Simulation summary

Crystal & Case & Functional & Result \\
\hline
gaseous LuI2 & name: lutetium diiodide & ωB97X-D3(BJ) & Hirshfeld atomic charge of Lu 0.49 e; Hirshfeld partial charge on each iodine atom -0.24 e; Lu Hirshfeld spin population 0.91; Hirshfeld ρ$_s$ per I atom 0.04 \\
gaseous LuOF⁺ & doublet, cation of: fluorooxolutetium & ωB97X-D3(BJ) & Hirshfeld atomic charge of Lu 1.50 e; Hirshfeld atomic charge of O -0.23 e; Hirshfeld atomic charge of F -0.27 e; Lu Hirshfeld spin population 0.06; O Hirshfeld spin population 0.93; F Hirshfeld spin population 0.01 \\